DFT results

## Si-terminated hexagonal MoSi₂(101̄1) with adsorbed CH₃I
optB88-vdW//rev-vdW-DF2 results
remark: the same calculation in rev-vdW-DF2 missed its lab check on binding energies
Gibbs adsorption energy within the harmonic approximation at 200 °C and 10 Pa: 0.54 eV
Gibbs adsorption energy within the harmonic approximation at 300 °C and 10 Pa: 0.76 eV
Gibbs adsorption energy within the harmonic approximation at 400 °C and 10 Pa: 0.97 eV

## amorphous Si₂N₂O functionalized with NH₂ at 1.7/nm², OH at 3.4/nm² and NH at 3.4/nm², reaction N-H* + PH2(tBu) → N-PH2* + isobutane (PH2(tBu) = (tert-butyl)phosphine), 1.18 nm² supercell
rev-vdW-DF2//r²SCAN+rVV10 results
remark: not checked against measurements; its edge-sharing tetrahedra may be unusually reactive; one patch of a glass that a learned potential made; the slab has a lower form
reaction energy from the separated reactants to the adsorbed products: -0.33 eV
reaction energy to the fully separated products, referenced to the separated reactants: -0.11 eV
overall energy change from isolated reactants to isolated products (with annealing of the surface): -0.25 eV
product desorption energy: 0.22 eV

## ionizing collision of an electron with a free CFCl molecule producing CF + Cl⁺ + 2e
ωB97M-V//ωB97X-D3(BJ) results
minimum energy thermochemically required for the reaction at 0 K: 16.45 eV

## polar Pca2₁ phase of HfO₂ with 3.12 cat.% Ba and compensating vacancies on 1.56% of O sites, (111) layer strained biaxially by -2%, random alloy modelled by a single Hf₃₁BaO₆₃ SQS, no domain walls, long axis as 1 and polarization direction as 3, fluorite taken as the nonpolar reference
r²SCAN+rVV10 results
remark: not checked against measurements
substrate-clamped piezoelectric constant d33,f in the out-of-plane direction: -3.17 pm/V

## Pt2Al3 [P-3m1], off-center Cl on Al's site, the 2d Al site
r2SCAN results
remark: not checked against measurements
formation energy above that of the most favorable Cl site, at the Pt-rich extreme where the formation energy of a native defect falls to zero: 0.00 eV
formation energy above that of the most favorable Cl site, at the Al-rich extreme where the formation energy of a native defect falls to zero: 3.77 eV
E_f − E_f,min for Cl sites at mid-range chemical potentials: 1.61 eV

## gas-phase dissociative electron attachment e⁻ + SiMe3(NHSiMe3) → SiMe2(NHSiMe3)⁻ + CH3
ωB97M-V//ωB97X-D3(BJ) results
remark: not checked against measurements
minimum energy thermochemically required for the reaction at 0 K: 2.93 eV

## niobium (Nb), relaxed using the r2SCAN functional
r²SCAN + spin-orbit coupling results
ρ₀λ product (constant mean free path approximation): 3.97 ×10⁻¹⁶ Ω m²

## the aqueous cleavage of the Si-O bond of Si(OSiH3)(OH)2-OSiH3 (a cluster model of SiO2) by water, 3 further explicit waters, in pure water, associative path
ωB97M-V/C-PCM//B3LYP-D4 results
remark: this method missed its lab check
ΔG‡(25 °C, largest rise from reactants or any earlier minimum): 96.2 kJ/mol
log10 of the Eyring rate constant per bond (s⁻¹) in pure water at 25 °C: -4.1

## the aqueous cleavage of the Si-N bond of Si(NH2)2-NH in the ring Si(NH2)2NH(SiH2NH)2 (a cluster model of silicon nitride) by HF, 3 further explicit waters, etchant at 1 mol/L, associative path
r²SCAN-D4/SMD//B3LYP-D4 results
remark: this method missed its lab check
free energy of the pre-reaction complex with respect to the isolated reactants at 25 °C: -7.5 kJ/mol
ΔG of TS1 for Si-F bond formation at 25 °C with respect to the separate reactants: 18.6 kJ/mol
ΔG for forming the first intermediate, an adduct, from the separate reactants at 25 °C: -31.6 kJ/mol
Gibbs free energy change from the separated reactants to the second intermediate, an adduct, at 25 °C: 4.4 kJ/mol
ΔG‡ for H transfer via TS3 measured from the separated reactants at 25 °C: 6.0 kJ/mol
Gibbs energy of the third reaction intermediate (adduct) minus the summed Gibbs energies of the individual reactants at 25 °C: -12.3 kJ/mol

## clean Si(001)-(2×1) with rebonded SB steps, reaction SiH3CH3(g) → SiH2CH3* + H* (dissociative adsorption) at the two atoms of the upper terrace's last dimer (bare Si and bare Si), 4.73 nm² surface cell
r²SCAN+rVV10 results
remark: the steps were kept buckled, though a level form with spins is lower in some methods
ΔE_ZPE of the TS with respect to the separated reactants: 0.01 eV
ZPE correction to the reaction energy, separated reactants → product: 0.05 eV

## clean Mo(110), surface Mo atom (bonded to 10 Mo, and to Cl and Mo of the adsorbate; 0.1 Å above the adsorbate-free surface's top heavy atom) beside the adsorbed product of the step MoO2Cl* → MoO2* + Cl* (earlier: MoO2Cl2 dissociates at its bond to Cl), adsorbed at a surface density of 0.89 × 10¹⁴ per cm²
r²SCAN on r²SCAN+rVV10 geometries results
remark: the product may have lower forms
initial-state Bader charge of Mo (no core hole): 0.24 e
Mo Bader charge (core-hole state, incl. hole charge): -0.20 e

## the aqueous oxidation of the Si-Si bond of SiH2(OH)-SiH2SiH3 (a cluster model of silicon) by H2O2, 3 further explicit waters, etchant at 1 mol/L, multistep oxidation
r²SCAN-D4/SMD//B3LYP-D4 results
remark: this method missed its lab check
ΔG‡(25 °C, largest rise from reactants or any earlier minimum): 59.8 kJ/mol
log10 k (Eyring, per bond, k in s⁻¹, 25 °C, 1 M etchant): 2.3